Computed values

| Formula | Case | Theory | Remark | WF shift vs. uncoated substrate [eV] |
|---|---|---|---|---|
| pristine (110) facet of Mo | ordered monolayer of the alcohol C12H26O (R-OH → RO* + ½ H2, R = dodecyl), 3.58 molecules per nm², 1 per cell | optB88-vdW on rev-vdW-DF2 geometries | this kind of calculation missed its lab check; such changes were mostly too negative; noisy by about 0.05 eV | -1.64 |